Calculated properties

With r²SCAN and r²SCAN+rVV10, we obtain for monoclinic Ba6TeS5 (C2/m) an optical permittivity ε_opt of 4.62, a lattice contribution to the permittivity ε_latt of 8.71, a n of 2.15, a refractive index anisotropy (Δn) of 0.002, an optical reflectivity at photon energies below Eg of 0.133 and an electronic part of the polarisability (αel) of 53.7 Å³ per formula unit.